DFT results

[transition-state theory on r²SCAN+rVV10] a-HfO2 with a surface OH coverage of 6.7 per nm², reaction [C8H17O3P]H* + HfCp(NMe2)3 → [C8H17O3P]Hf(C5H5)(NMe2)2* + HNMe2 (HfCp(NMe2)3 = (cyclopentadienyl)tris(dimethylamido)hafnium) at a full inhibitor layer of octylphosphonic acid (bound by OctPO3H2 + OH* → PC8H17O3* + H* + H2O; 5.0 per nm²), less one molecule per cell,, 1.19 nm² supercell, gas pressure 10 Pa (remark: not checked against measurements; from a constrained structure, not a true saddle; one patch of a glass that a learned potential made; the reference layer relaxed to a lower form; with estimated vibrations): kB T² d ln k/dT for the reaction from the adsorbed state at 250 °C = 4.72 eV, log10 of the frequency factor for reaction of the adsorbed molecule in s⁻¹ at 250 °C = 8.1, log10 k_fwd (k_fwd in s⁻¹, adsorbed reactant) at 250 °C = -37.4, log10 of the probability of reaction per gas-surface collision at 250 °C = -50.2
[rev-vdW-DF2//r²SCAN+rVV10] bare TiN(100) slab, reaction ZrCp(NMe2)3 → Zr(NMe2)3* + C5H5* (ZrCp(NMe2)3 = (cyclopentadienyl)tris(dimethylamido)zirconium), 1.16 nm² supercell (remark: not checked against measurements): adsorbed-product state energy with respect to the isolated reactants = -1.77 eV
[transition-state theory on HSE06-D3(BJ)//r²SCAN+rVV10] methylated amorphous SiO2 with 2.8 × 10¹⁴ Si-CH3/cm² and 1.4 × 10¹⁴ OH/cm² (SiOCH model), reaction C2H3O2* + HCl → AcOH + Cl* at a full inhibitor layer of acetic acid (bound by AcOH + OH* → C2H3O2* + H2O; 0.7 per nm²), 1.45 nm² supercell, gas pressure 10 Pa (remark: r2SCAN+rVV10 missed its lab check on layers' densities and losses; a higher saddle may lie on the way; one patch of a glass that a learned potential made; the saddle covers only part of the step; the slab may have a lower form): kB T² d ln k/dT for the reaction from the adsorbed state at 250 °C = 0.74 eV, log10 k_fwd (k_fwd in s⁻¹, adsorbed reactant) at 250 °C = 3.4, log10 of the backward rate constant (s⁻¹) at 250 °C = 4.6, log10 of the probability of reaction per gas-surface collision at 250 °C = -8.3
[r²SCAN+rVV10] bare Ru(0001), H2O adsorbed on a full inhibitor layer of N,N-dimethylaniline (bound by PhNMe2 → C8H10N* + ½ H2; 1.9 per nm²), 1.57 nm² cell (remark: this method missed its lab check on layers' densities and losses): non-dissociative adsorption energy (negative if bound) = -0.47 eV
[transition-state theory on optB88-vdW//r²SCAN+rVV10] bare tungsten(110), reaction [C8H17O3P]H* + Hf(NMe2)4 → [C8H17O3P]Hf(NMe2)3* + HNMe2 (Hf(NMe2)4 = tetrakis(dimethylamido)hafnium) at a full inhibitor layer of octylphosphonic acid (bound by OctPO3H2 → PC8H18O3* + ½ H2; 5.4 per nm²), less one molecule per cell,, 1.48 nm² supercell, gas pressure 10 Pa (remark: not checked against measurements; from a constrained structure, not a true saddle; the reference layer relaxed to a lower form; with estimated vibrations): kB T² d ln k/dT for the reaction from the adsorbed state at 250 °C = 5.66 eV, log10 k_fwd (k_fwd in s⁻¹, adsorbed reactant) at 250 °C = -46.0, log10 of the probability of reaction per gas-surface collision at 250 °C = -59.0